CH2CHCH adsorbed on Si-terminated TaSi2(10-12) was studied in optB88-vdW//rev-vdW-DF2 (remark: the same calculation in rev-vdW-DF2 missed its lab check), where its formation energy (against CH4(g) and H2(g)) equals 2.44 eV.
the CH3N(C)CH2CN(CH2)CH3 adsorbate on Ni(111) was studied in rev-vdW-DF2 (remark: this method missed its lab check), where its formation energy (against CH4(g), NH3(g) and H2(g)) equals 6.27 eV.
O_i in amorphous InGaZnO4 with a low mass density of 4.75 g/cm³ (at a site where it rests at charge 0 as a peroxide ion, with O bonded to Ga at 1.94 Å, Zn at 2.21 Å, and O bonded to Ga at 2.05 Å, In at 2.21 Å, Fermi level at the conduction band minimum, against ½O2) was studied in DD-PBE0 (remark: a learned potential made the glass; not checked against measurements, and a related check on crystals missed; one site in one model; includes a lasting rearrangement of the glass), where its formation energy (charge -2) equals -3.07 eV.
interstitial O in amorphous In-Ga-Zn oxide (In:Ga:Zn = 1:2:1) (at a site where it rests at charge 0 as a peroxide ion, with O bonded to Ga at 1.93 Å, Zn at 2.11 Å, and O bonded to Ga at 1.93 Å, In at 2.23 Å, Fermi level at the conduction band minimum, against ½O2) was studied in HSE06 (relaxed in HSE06) (remark: a learned potential made the glass; not checked against measurements, and a related check on crystals missed; one site in one model), where its formation energy (charge 0) equals 1.18 eV, its formation energy (charge -1) equals 0.14 eV and its formation energy (charge -2) equals -1.15 eV.
Within rev-vdW-DF2, OH adsorbed on Rh(211) (remark: this method missed its lab check) is found to have a formation energy (against H2O(g) and H2(g)) of -0.58 eV.
SiOC(CH3)(CHC(CH3)(O)) adsorbed on the Si termination of PtSi(011) (unit cell with b < a < c) was studied in r²SCAN+rVV10//rev-vdW-DF2 (remark: the same calculation in rev-vdW-DF2 missed its lab check), where its formation energy (against CH4(g), H2O(g), SiH4(g) and H2(g)) equals 3.45 eV.
c-C(C)CCHCHCH/Ru(0001) was studied in rev-vdW-DF2 (remark: this method missed its lab check), where its formation energy (against CH4(g) and H2(g)) equals 6.04 eV.
Within HSE06 hybrid DFT, interstitial H near the interface of pseudomorphic Ge on Si(001) (2.7 Å into the Si from interface 1, bonded to 1 Ge + 1 Si at charge +1, bonded to 1 Si at charge -1, Fermi level at the VBM of Ge, against H2 molecules) (remark: one site in one model; not checked against measurements) is found to have a formation energy (charge 0) of 1.83 eV and a formation energy (charge -1) of 1.31 eV.
Within r²SCAN+rVV10//rev-vdW-DF2, SiH2CH3 adsorbed on the (010) surface of ScSi with mixed Sc/Si termination (lattice parameters c < a < b) (remark: the same calculation in rev-vdW-DF2 missed its lab check; the program warned about an electronic state) is found to have a formation energy (against CH4(g), SiH4(g) and H2(g)) of -0.66 eV.
Ru(Me-amd) adsorbed on Ru/Si-terminated CsCl-type RuSi(110) (Me-amd: N,N'-dimethylacetamidinate) was studied in r²SCAN+rVV10//rev-vdW-DF2 (remark: the same calculation in rev-vdW-DF2 missed its lab check), where its formation energy (against Ru(s), CH4(g), NH3(g) and H2(g)) equals 5.16 eV.
amorphous gallium zinc oxide (Ga:Zn = 1:1 in atomic ratio) with interstitial chlorine (at a site hosting a chloride anion at q = -1, Cl coordinated to two Zn (2.19 Å, 2.84 Å), EF = EC, ½Cl2 reference) was studied in HISS (remark: a learned potential made the glass; not checked against measurements; one site in one model; includes a lasting rearrangement of the glass), where its formation energy (charge -1) equals -2.47 eV.
N-vacancy defect near the interface between Si3N4 and Si(111) (4.2 Å into the a-Si3N4 layer from interface 2, bonded to 3 Si, EF at EV(Si), reference: N2 molecules) was studied in HISS (remark: one site in one model; includes a wider rearrangement of the stack; not converged with the cell's size; not checked against measurements), where its formation energy (charge 0) equals 2.93 eV and its formation energy (charge -1) equals 5.00 eV.
Within rev-vdW-DF2, the Si-terminated TiSi(210) slab (bulk axes b < c < a) with adsorbed cyclic CCCHCHCHCH (remark: this method missed its lab check) is found to have a formation energy (against CH4(g) and H2(g)) of 6.70 eV.
chlorine substituting for oxygen in amorphous indium gallium zinc oxide (In:Ga:Zn = 1:4:1) (O site with O–Ga bonds of 1.90, 1.90 and 1.92 Å before defect formation, εF at the CBM, μ = ½E(Cl2) and ½E(O2)) was studied in r2SCAN meta-GGA (remark: a learned potential made the glass; not checked against measurements; one site in one model; may include the glass's own relaxation; includes a lasting rearrangement of the glass), where its formation energy (charge +1) equals 2.34 eV and its formation energy (charge -1) equals 3.17 eV.
Within rev-vdW-DF2, CH3O* on γ-TiAl(110) with Al termination (remark: this method missed its lab check) is found to have a formation energy (against CH4(g), H2O(g) and H2(g)) of -0.22 eV.
a substitutional fluorine impurity (F_O) in an amorphous oxide of In and Zn in the atomic ratio 2:1 (O position with first-shell Zn at 2.07, 2.10 Å and In at 2.17, 2.32 Å in the undefected host, EF at the CB minimum, (1/2)F2 and (1/2)O2 as energy references) was studied in r2SCAN meta-GGA (remark: a learned potential made the glass; not checked against measurements; one site in one model; in a larger cell the conduction band may take its electrons; includes a lasting rearrangement of the glass), where its formation energy (charge -1) equals 1.45 eV.
fluorine substituting for oxygen in amorphous indium gallium zinc oxide (In:Ga:Zn = 1:3:2) (on O site, pre-defect bond distances 1.89 Å to Ga and 1.99/1.99/2.00 Å to Zn, EC − EF = 0, w.r.t. ½F2 and ½O2) was studied in HSE06 hybrid DFT (remark: a learned potential made the glass; not checked against measurements; one site in one model; the ion has left its site, so it's more like an interstitial near a neutral vacancy; includes a lasting rearrangement of the glass), where its formation energy (charge -1) equals 0.75 eV.
SiHOCH3 adsorbed on Si-terminated ZrSi2(021) (axes c < a < b) was studied in rev-vdW-DF2 (remark: this method missed its lab check), where its formation energy (against CH4(g), H2O(g), SiH4(g) and H2(g)) equals -0.47 eV.
SiOC(CH3)(CHC(CH3)(O)) adsorbed on Si-terminated MnP-type RhSi(011) (axes b < a < c) was studied in RPBE//rev-vdW-DF2 (remark: the same calculation in rev-vdW-DF2 missed its lab check), where its formation energy (against CH4(g), H2O(g), SiH4(g) and H2(g)) equals 5.40 eV.
cyclo[CH2CH2CH2CHCHCH] adsorbed on Mo/Si-terminated tetragonal MoSi2(110) was studied in RPBE//rev-vdW-DF2 (remark: the same calculation in rev-vdW-DF2 missed its lab check), where its formation energy (against CH4(g) and H2(g)) equals 6.71 eV.
Within optB88-vdW//rev-vdW-DF2, the CNH adsorbate on Co(0001) (remark: the same calculation in rev-vdW-DF2 missed its lab check) is found to have a formation energy (against CH4(g), NH3(g) and H2(g)) of 1.74 eV.
an interstitial O2 molecule in amorphous In-Ga-Zn oxide (In:Ga:Zn = 3:1:1) (at a void-edge site hosting molecular O2 (S = 1) at q = 0, neither O coordinated to a metal, EF = EC, O2 gas reference) was studied in r2SCAN meta-GGA (remark: a learned potential made the glass; not checked against measurements, and a related check on crystals missed; without dispersion; one site in one model), where its formation energy (charge 0) equals 0.44 eV and its formation energy (charge -2) equals 0.61 eV.
Within r2SCAN meta-GGA, amorphous indium zinc oxide (In:Zn = 1:5 in atomic ratio) with interstitial oxygen (at a site where it rests at charge 0 as a peroxide ion, with O bonded to Zn at 1.96 Å, Zn at 2.01 Å, Zn at 2.17 Å, and O bonded to Zn at 2.05 Å, In at 2.20 Å, Fermi level at the conduction band minimum, against ½O2) (remark: a learned potential made the glass; not checked against measurements, and a related check on crystals missed; a single hole may be bound too weakly; one site in one model; a lower form of another sort isn't counted) is found to have a formation energy (charge -1) of 0.60 eV.
Within RPBE//rev-vdW-DF2, SiI2N(C(CH3)(NCH(CH3)2))(CH(CH3)2) adsorbed on Si-terminated NiSi2(111) (remark: the same calculation in rev-vdW-DF2 missed its lab check) is found to have a formation energy (against CH4(g), NH3(g), SiH4(g), HI(g) and H2(g)) of 7.86 eV.
OH surface species on a CoSi2(111) slab with silicon termination was studied in RPBE//rev-vdW-DF2 (remark: the same calculation in rev-vdW-DF2 missed its lab check), where its formation energy (against H2O(g) and H2(g)) equals -0.38 eV.
interstitial O in amorphous In-Ga-Zn-O with an In:Ga:Zn atomic ratio of 1:1:4 (at a site where it rests at charge 0 as a peroxide ion, with O bonded to Zn at 2.02 Å, Zn at 2.06 Å, In at 2.62 Å, and O bonded to Zn at 2.03 Å, Zn at 2.05 Å, Zn at 2.10 Å, Fermi level at the conduction band minimum, against ½O2) was studied in HISS (remark: a learned potential made the glass; not checked against measurements, and a related check on crystals missed; a single hole may be bound too weakly; one site in one model), where its formation energy (charge -1) equals -0.04 eV.
Within optB88-vdW//rev-vdW-DF2, Ta(NH2)Br3 adsorbed on (10-11)-oriented ε-TaN terminated by nitrogen atoms (remark: the same calculation in rev-vdW-DF2 missed its lab check; some starts fell apart, so it may be short-lived) is found to have a formation energy (against Ta(s), HBr(g), NH3(g) and H2(g)) of -7.67 eV.
a cyclo[CH2CH2CH2CHCHCH] adsorbate on C54-structured TiSi2(111) with Si termination was studied in optB88-vdW//rev-vdW-DF2 (remark: the same calculation in rev-vdW-DF2 missed its lab check), where its formation energy (against CH4(g) and H2(g)) equals 5.00 eV.
Al(CH3)Cp adsorbed on Al/Ir-terminated IrAl(110) was studied in r²SCAN+rVV10//rev-vdW-DF2 (remark: the same calculation in rev-vdW-DF2 missed its lab check), where its formation energy (against Al(s), CH4(g) and H2(g)) equals 3.60 eV.
H_i near the interfaces of the HfO2/SiO2/Si(110) stack (1.7 Å into the amorphous HfO2 from interface 3, the second interface of SiO2 with HfO2, bonded to 1 O at charge +1, bonded to 2 Hf at charge -1, Fermi level at the VBM of Si, against H2 molecules) was studied in HISS (remark: one site in one model; not checked against measurements), where its formation energy (charge +1) equals -1.43 eV, its formation energy (charge 0) equals 2.40 eV and its formation energy (charge -1) equals 1.96 eV.
AlH(acac) adsorbed on Al-terminated θ-CuAl2(001) (acac: acetylacetonate) was studied in RPBE//rev-vdW-DF2 (remark: the same calculation in rev-vdW-DF2 missed its lab check; the surface itself rearranges), where its formation energy (against Al(s), CH4(g), H2O(g) and H2(g)) equals 4.52 eV.
atomic N adsorbed on Ir(111) was studied in r²SCAN+rVV10//rev-vdW-DF2 (remark: the same calculation in rev-vdW-DF2 missed its lab check), where its formation energy (against NH3(g) and H2(g)) equals 0.52 eV.